DFT results

gallium nitride, (Be_i–Fe_Ga) defect complex, charge +2, spin 5/2, about Cs symmetry, nucleus: Ga with 4 N at 1.94 to 1.96 Å, 3.22 Å from the atom with the most spin, mean of 2 alike / DD-PBE0 on HSE06 geometries (remark: the isotropic part lacks core polarization) / isotropic ⁶⁹Ga hyperfine coupling a 5.60 MHz / axial ⁶⁹Ga hyperfine coupling b (A∥ = a + 2b) 1.12 MHz
β-Ga2O3 (C2/m), In on Ga's site next to Mg on Ga's site, charge +1, spin 1, on the Ga site with 6 O at a mean 2.00 Å and the Ga site with 6 O at a mean 2.00 Å, about C1 symmetry, nucleus: Ga with 4 O at 1.81 to 1.91 Å, 3.65 Å from the atom with the most spin / HSE06 (remark: the isotropic part lacks core polarization) / isotropic ⁶⁹Ga hyperfine coupling a -39.8 MHz / axial ⁶⁹Ga hyperfine coupling b (A∥ = a + 2b) 1.10 MHz